Computed values

DFT (PBEsol) predicts that interstitial chlorine atom at the 1/2⟨111⟩ edge dislocation in Nb (Im-3m) (Burgers vector 1/2⟨111⟩, line along ⟨112⟩, glide plane (110), one defect per 8.0 Å of line) has a nearest-neighbor distance of Cl in the bulk of 2.24 Å and a Löwdin charge of Cl in the bulk of 0.47 e.